Computed values

Task: estimate the DD-r²SCAN + one-dimensional multiphonon theory with HSE06 coupling result for P on Si's site next to a vacancy of C in 4H-SiC (P63mc) (on the quasi-cubic site of C and the quasi-cubic site of Si, net spin 1 μB at charge +2 and 0 μB at charge +1, in a metastable form at charge +1) (remark: other routes probably dominate; such values missed their lab check badly, and real capture can be far faster).
Answer: direct non-radiative multiphonon capture cross-section for holes at room temperature, defect initially in charge state +1 1.3e-23 cm²

Q: What does HSE06 + one-dimensional multiphonon theory give for a C interstitial defect (C_i) in baddeleyite (ZrO2) (total magnetization (μB): 1 for q = +1, 0 for q = 0) (remark: one charge is never the lowest (negative U); near or past the s-wave limit, so it only shows fast capture; such values missed their lab check badly, and real capture can be far faster)?
A: The direct multiphonon-emission cross section for conduction-band electron capture at room temperature, q = +1 is 1.3e-14 cm², the direct multiphonon-emission cross section for conduction-band electron capture at 150 K, q = +1 is 2.4e-14 cm², the direct multiphonon-emission cross section for conduction-band electron capture at 450 K, q = +1 is 9.4e-15 cm², the electron capture coefficient C_n at room temperature by direct multiphonon capture, initial charge state +1 is 8.8e-08 cm³/s and the activation energy of the electron capture cross-section near 300 K, charge state +1 is -0.02 eV.

Q: What does HISS + one-dimensional multiphonon theory with HSE06 coupling give for an Al–vacancy defect pair (Al_Ga–v_N) in wurtzite GaN (total magnetization (μB): 0 for q = +3, 1 for q = +2) (remark: one charge is never the lowest (negative U); the pair isn't bound at some charges; other routes probably dominate; the repulsion is overstated; depends on where the coupling is taken; such values missed their lab check badly, and real capture can be far faster)?
A: The direct non-radiative multiphonon capture cross-section for holes at room temperature, defect initially in charge state +2 is 2.4e-21 cm².

Q: What does DD-r²SCAN + one-dimensional multiphonon theory with HSE06 coupling give for a C–Ge defect pair (C_Si–Ge_Si) in α-quartz SiO2 (total magnetization (μB): 1 for q = -1, 0 for q = -2) (remark: one charge is never the lowest (negative U); the same atoms are lower as another defect; the repulsion is overstated; such values missed their lab check badly, and real capture can be far faster)?
A: The direct multiphonon-emission cross section for conduction-band electron capture at room temperature, q = -1 is 1.7e-18 cm².

Task: estimate the HSE06 + one-dimensional multiphonon theory result for Pt on Si's site next to interstitial Li in diamond cubic Si (Fd-3m) (net spin 1 μB at charge 0 and 2 μB at charge -1) (remark: the spin is unsure; such values missed their lab check badly, and real capture can be far faster).
Answer: direct multiphonon-emission cross section for conduction-band electron capture at room temperature, q = 0 5e-16 cm², direct multiphonon-emission cross section for conduction-band electron capture at 150 K, q = 0 3.9e-16 cm², direct multiphonon-emission cross section for conduction-band electron capture at 450 K, q = 0 5.3e-16 cm², electron capture coefficient C_n at room temperature by direct multiphonon capture, initial charge state 0 1e-08 cm³/s and activation energy of the electron capture cross-section near 300 K, charge state 0 0.01 eV

Task: estimate the r²SCAN + one-dimensional multiphonon theory with HSE06 coupling result for a N–vacancy defect pair (N_O–v_O) in alpha-Al2O3 (total magnetization (μB): 0 for q = +1, 1 for q = 0) (remark: such values missed their lab check badly, and real capture can be far faster).
Answer: direct non-radiative multiphonon capture cross-section for holes at room temperature, defect initially in charge state 0 5.3e-24 cm²

Task: estimate the r²SCAN + one-dimensional multiphonon theory with HSE06 coupling result for Sc incorporated on the Y sublattice (Sc_Y) in cubic Y2O3 (Y site type: 6 × O at mean 2.28 Å, spin polarization 0 μB at q = 0 and 1 μB at q = -1) (remark: from an extrapolated curve; such values missed their lab check badly, and real capture can be far faster).
Answer: direct multiphonon-emission cross section for conduction-band electron capture at room temperature, q = 0 2.2e-18 cm²

Q: What does HISS + one-dimensional multiphonon theory with HSE06 coupling give for Ga incorporated on the Sn sublattice (Ga_Sn) in rutile SnO2 (#136) (net spin moment: 2 μB for charge +1, 1 μB for charge 0, metastable defect configuration for charge 0) (remark: other routes probably dominate; such values missed their lab check badly, and real capture can be far faster)?
A: The direct multiphonon-emission cross section for conduction-band electron capture at room temperature, q = +1 is 3e-23 cm².

Q: What does HISS + one-dimensional multiphonon theory with HSE06 coupling give for a Li–Si defect pair (Li_Zn–Si_Ga) in InGaZnO4 (#10) (cation-ordered cell, M = 1 μB at charge +1, M = 0 μB at charge 0) (remark: other routes probably dominate; such values missed their lab check badly, and real capture can be far faster)?
A: The direct multiphonon-emission cross section for conduction-band electron capture at room temperature, q = +1 is 1.4e-21 cm².

Q: What does HISS + one-dimensional multiphonon theory with HSE06 coupling give for Ni incorporated on the Ti sublattice (Ni_Ti) in rutile (TiO2) (total magnetization (μB): 0 for q = 0, 1 for q = -1) (remark: the same atoms are lower as another defect; the spin is unsure; a lower electronic state was found; depends on the cell's size; the host also self-traps holes; other routes probably dominate; such values missed their lab check badly, and real capture can be far faster)?
A: The direct non-radiative multiphonon capture cross-section for holes at room temperature, defect initially in charge state -1 is 1.4e-19 cm².

Task: estimate the r²SCAN + one-dimensional multiphonon theory with HSE06 coupling result for a Si–vacancy defect pair (Si_Hf–v_O) in monoclinic HfO2 (O site with Hf coordination number 3 and average bond distance 2.08 Å, supercell moment 0 μB for charge -2, 1 μB for charge -3, metastable atomic arrangement for charge -2) (remark: it has rearranged away from the named sites; one charge is never the lowest (negative U); such values missed their lab check badly, and real capture can be far faster).
Answer: direct multiphonon-emission cross section for conduction-band electron capture at room temperature, q = -2 6e-22 cm²

Task: estimate the DD-r²SCAN + one-dimensional multiphonon theory with HSE06 coupling result for Cr incorporated on the B sublattice (Cr_B) in zincblende BAs (total magnetization (μB): 3 for q = 0, 4 for q = -1) (remark: from an extrapolated curve; other routes probably dominate; such values missed their lab check badly, and real capture can be far faster).
Answer: direct multiphonon-emission cross section for conduction-band electron capture at room temperature, q = 0 6.5e-23 cm²

Q: What does r²SCAN + one-dimensional multiphonon theory with HSE06 coupling give for N on O's site next to a vacancy of Zn in wurtzite ZnO (P63mc) (net spin 1 μB at charge 0 and 2 μB at charge -1, in a metastable form at charge 0) (remark: one charge is never the lowest (negative U); may be a broken-symmetry spin state; near or past the s-wave limit, so it only shows fast capture; such values missed their lab check badly, and real capture can be far faster)?
A: The direct non-radiative multiphonon capture cross-section for holes at room temperature, defect initially in charge state -1 is 1.7e-13 cm².

Task: estimate the r²SCAN + one-dimensional multiphonon theory with HSE06 coupling result for an As–P defect pair (As_Ge–P_Ge) in Ge-I (total magnetization (μB): 0 for q = +2, 1 for q = +1) (remark: the pair isn't bound at some charges; from an extrapolated curve; other routes probably dominate; such values missed their lab check badly, and real capture can be far faster).
Answer: direct multiphonon-emission cross section for conduction-band electron capture at room temperature, q = +2 1.6e-14 cm²

Q: What does HSE06 + one-dimensional multiphonon theory give for Hg incorporated on the In sublattice (Hg_In) in bixbyite In2O3 (#206) (In site type: 6 × O at mean 2.19 Å, spin polarization 1 μB at q = 0 and 0 μB at q = -1) (remark: other routes probably dominate; such values missed their lab check badly, and real capture can be far faster)?
A: The direct multiphonon-emission cross section for conduction-band electron capture at room temperature, q = 0 is 4.5e-20 cm², the direct multiphonon-emission cross section for conduction-band electron capture at 150 K, q = 0 is 6.7e-20 cm², the direct multiphonon-emission cross section for conduction-band electron capture at 450 K, q = 0 is 3.4e-20 cm², the electron capture coefficient C_n at room temperature by direct multiphonon capture, initial charge state 0 is 1.1e-12 cm³/s and the activation energy of the electron capture cross-section near 300 K, charge state 0 is -0.02 eV.

Q: What does HSE06 + one-dimensional multiphonon theory give for Pd incorporated on the Ga sublattice (Pd_Ga) in monoclinic Ga2O3 (Ga site type: 6 × O at mean 2.00 Å, spin polarization 0 μB at q = +1 and 1 μB at q = 0) (remark: the host also self-traps holes; such values missed their lab check badly, and real capture can be far faster)?
A: The direct non-radiative multiphonon capture cross-section for holes at room temperature, defect initially in charge state 0 is 7.2e-19 cm², the direct non-radiative multiphonon capture cross-section for holes at 150 K, defect initially in charge state 0 is 2.8e-19 cm², the direct non-radiative multiphonon capture cross-section for holes at 450 K, defect initially in charge state 0 is 2.3e-18 cm², the hole capture coefficient C_p at room temperature by direct multiphonon capture, initial charge state 0 is 4.3e-12 cm³/s and the thermal activation energy of σ_p near 300 K, hole capture by the defect in charge state 0 is 0.06 eV.